ordered PbSe₀.₅Te₀.₅ (Pmm2, no. 25), V_Se× center, supercell size: 32 atoms, reference: pure elements
functional: r2SCAN+SOC
remark: doubtful: it includes the strain energy of another functional's geometry
defect formation energy: 2.10 eV

intermetallic Au₃Ag₂In (Pmmn, no. 59), Au_Ag× center, supercell size: 24 atoms, reference: pure elements
functional: rMS-RPBEl
remark: doubtful: it includes the strain energy of another functional's geometry
defect formation energy: -0.05 eV

magnesium mercury telluride Mg₂Hg₅Te₇ (Cm, no. 8), V_Mg× center (site 2 of 2), supercell size: 42 atoms, reference: pure elements
functional: LAK
remark: doubtful: it includes the strain energy of another functional's geometry
defect formation energy: 3.47 eV

intermetallic Hf₂Pt₉Pd (P4/mmm, no. 123), Cᵢ× center, supercell size: 24 atoms, reference: pure elements
functional: r2SCAN
remark: doubtful
defect formation energy: 1.05 eV

sodium cerium selenide NaCeSe₂ (R3̄m, no. 166), V_Na× center, supercell size: 28 atoms, reference: pure elements
functional: r2SCAN
remark: doubtful: it includes the strain energy of another functional's geometry
defect formation energy: 2.23 eV

intermetallic Y₃Cu₂Ga₇ (C2/m, no. 12), V_Ga× center (7-fold site), supercell size: 36 atoms, reference: pure elements
functional: r2SCAN
defect formation energy: 1.61 eV

ordered Pb₂SnS₁.₅Se₁.₅ (Pmm2, no. 25), V_Pb× center (site 2 of 4), supercell size: 24 atoms, reference: pure elements
functional: PBEsol
defect formation energy: 1.44 eV

TaWMo5 (I4mm), neutral Mo vacancy (site 5 of 5), 35-atom cell, from the pure elements
functional: PBEsol
defect formation energy: 3.65 eV

HfGe₅N₈ (R3̄m, no. 166), V_N× center (next to 3 Ge and 1 Hf), supercell size: 28 atoms, reference: pure elements
functional: r2SCAN
remark: doubtful
defect formation energy: 1.73 eV

Cs₃SnPSe₇ (P1̄, no. 2), V_Cs× center (9-fold site), supercell size: 24 atoms, reference: pure elements
functional: HSE06
remark: doubtful: it includes the strain energy of another functional's geometry
defect formation energy: 3.70 eV

barium lead zirconium oxide BaPbZr₂O₆ (Cm, no. 8), Cuᵢ× center, supercell size: 30 atoms, reference: pure elements
functional: MS0
remark: doubtful: it includes the strain energy of another functional's geometry
defect formation energy: 2.91 eV

Ca2CoSn8 (P4/mmm), neutral Sn vacancy (site 2 of 3), 33-atom cell, from the pure elements
functional: PET-OMAD-S (machine-learned potential)
defect formation energy: 0.38 eV

intermetallic Sr₂Au₃Bi (Fmmm, no. 69), V_Bi× center, supercell size: 36 atoms, reference: pure elements
functional: PET-OMAD-S (machine-learned potential)
defect formation energy: 1.26 eV

SnSi₈C (Cm, no. 8), V_Si× center (site 7 of 8), supercell size: 30 atoms, reference: pure elements
functional: PET-MAD-S 1.6 (machine-learned potential)
defect formation energy: 1.18 eV

intermetallic Co₂PdAl₃ (P4/mmm, no. 123), V_Co× center, supercell size: 24 atoms, reference: pure elements
functional: MACE-MPA-0 (machine-learned potential)
remark: doubtful: it relaxed to a cell whose proportions differ from the given one's by over 8%
defect formation energy: 1.15 eV

intermetallic HfCoNi₄ (F4̄3m, no. 216), V_Co× center, supercell size: 24 atoms, reference: pure elements
functional: mBEEF
remark: doubtful: it includes the strain energy of another functional's geometry
defect formation energy: 1.78 eV

intermetallic Ba₈RhAu₄ (R3̄m, no. 166), Rh_Au× center (site 1 of 2), supercell size: 26 atoms, reference: pure elements
functional: PET-OMAD-S (machine-learned potential)
defect formation energy: 1.64 eV

cadmium mercury telluride Cd₅HgTe₆ (P1, no. 1), V_Te× center (site 2 of 6), supercell size: 24 atoms, reference: pure elements
functional: LDA
remark: doubtful: it includes the strain energy of another functional's geometry
defect formation energy: 2.43 eV

hafnium niobium titanium carbide Hf₂Nb₂TiC₅ (R3m, no. 160), V_Nb× center (site 1 of 2), supercell size: 40 atoms, reference: pure elements
functional: r2SCAN+SOC
remark: doubtful: it includes the strain energy of another functional's geometry
defect formation energy: 7.14 eV

manganese gallium germanide Mn₂Ga₂Ge (P3̄m1, no. 164), Geᵢ× center, supercell size: 30 atoms, reference: pure elements
functional: vdW-DF-cx
remark: doubtful: it includes the strain energy of another functional's geometry
defect formation energy: 1.05 eV

ordered Sn₀.₄Si₀.₆ (Cm, no. 8), Hᵢ× center, supercell of 30 atoms, under silicon-rich conditions
functional: HSE06
remark: doubtful: it includes the strain energy of another functional's geometry
defect formation energy: 1.38 eV

intermetallic Zr₅Rh₂Pt (Fmmm, no. 69), Pt_Zr× center (15-fold site), supercell size: 32 atoms, reference: pure elements
functional: HSE06
remark: doubtful: it includes the strain energy of another functional's geometry
defect formation energy: -1.27 eV

intermetallic Sc₂Pd₂Sn (R3̄m, no. 166), V_Sn× center, supercell size: 35 atoms, reference: pure elements
functional: r2SCAN
defect formation energy: 3.33 eV

intermetallic LaAg₅ (F4̄3m, no. 216), V_Ag× center (6-fold site), supercell of 24 atoms, under lanthanum-rich conditions
functional: OFR2
remark: doubtful: it includes the strain energy of another functional's geometry
defect formation energy: 0.66 eV

ordered Hf₀.₂₅Zr₀.₅Ti₀.₂₅S₂, V_S× center (site 1 of 8) in a sheet, supercell size: 36 atoms, reference: pure elements
functional: PET-OMat-S (machine-learned potential)
defect formation energy: 2.21 eV

BaO₆Br₂ (C2/c, no. 15), V_O× center (site 2 of 3), supercell size: 36 atoms, reference: pure elements
functional: MACE-MPA-0 (machine-learned potential)
defect formation energy: 0.94 eV

NbPtS₃Se (Pm, no. 6), V_S× center (site 3 of 3), supercell size: 24 atoms, reference: pure elements
functional: PET-OMAD-S (machine-learned potential)
remark: doubtful: it includes the strain energy of another functional's geometry
defect formation energy: 1.43 eV

tin silicide Sn₅Si₇ (Pmm2, no. 25), V_Si× center (site 4 of 7), supercell of 24 atoms, under tin-rich conditions
functional: rSCAN
remark: doubtful: it includes the strain energy of another functional's geometry
defect formation energy: 2.62 eV

ordered SrZr₀.₅Ti₀.₅O₃ (C2/m, no. 12), V_Sr× center, supercell size: 30 atoms, reference: pure elements
functional: r2SCAN+rVV10
remark: doubtful: it includes the strain energy of another functional's geometry
defect formation energy: 9.88 eV

iron copper antimonide Fe₃CuSb₁₂ (R3̄, no. 148), Cu_Sb× center (next to 1 Cu, 1 Fe and 2 Sb), supercell size: 32 atoms, reference: pure elements
functional: r2SCAN
remark: doubtful
defect formation energy: 1.51 eV

Mo2CrIr5 (Amm2), neutral Mo-on-Ir antisite (site 2 of 3), 32-atom cell, from the pure elements
functional: r2SCAN
defect formation energy: 0.84 eV

Ag₂CuSiS₄ (I4̄, no. 82), Cu_Si× center, supercell size: 32 atoms, reference: pure elements
functional: HSE06
remark: doubtful: it includes the strain energy of another functional's geometry
defect formation energy: 3.65 eV